Calculated properties

* SrMg14ZnO16 (I4/mmm): HSE06 magnetization M 0.00 μB per atom
* Mg2VO3 (I4/mmm): r2SCAN magnetization M 0.00 μB per atom